DFT-HSE06 gives a (001) slab of CsAgBr2 (cesium silver bromide) [Cmcm, orthorhombic] (top layer CsAgBr2, then CsAgBr2, from the bulk band edges) an electron affinity of 2.6 eV.
DFT-r2SCAN predicts that a (001) slab of Ca2Fe9O13 (calcium iron oxide) [C2/m, monoclinic] (top layer half a layer of O, then Fe) has a surface energy of 1.3 J/m².
DFT-r2SCAN gives a (011) slab of ferrosoferric oxide (Fe3O4) [Imma, orthorhombic] (top layer Fe, then Fe and 4 O) a work function of 3.6 eV. In the lab, Fe3O4 (magnetite) shows a work function of 4.05 eV (single crystal, 4.2 K, photothreshold, cleaved natural crystal, below Verwey transition, photoemission threshold).
r2SCAN+U predicts that a random solid solution of Ta2V0.667Mg0.333O6 [P42/mnm, tetragonal] has a formation energy of -3.1 eV per atom.
DFT-r2SCAN predicts that BiZrO4 (bismuth zirconium oxide) [P-1, triclinic] has a volume of 13 Å³ per atom.
DFT-HSE06 gives the (110) wolframite-type magnesium molybdate surface [P2/c, monoclinic] (top layer 2 O, then MgMo, from the bulk band edges) an electron affinity of 5.1 eV.
PBE0 predicts that the Sc(Hf)–H(i) pair in monoclinic hafnium dioxide [P21/c, monoclinic] has a binding energy (positive if they attract) (Sc_Hf(0) + H_i(+1) → Sc_Hf–H_i(+1)) of 0.27 eV, a binding energy (positive if they attract) (Sc_Hf(-1) + H_i(+1) → Sc_Hf–H_i(0)) of 0.50 eV and a binding energy (positive if they attract) (Sc_Hf(-1) + H_i(-1) → Sc_Hf–H_i(-2)) of -0.13 eV.
DFT-HSE06 predicts that a random alloy of HgSe0.881Te0.119 [P3221] has a calculated band gap with spin-orbit coupling of 1.30 eV, a calculated least direct gap of 1.43 eV and a calculated gap bowing of 0.44 eV.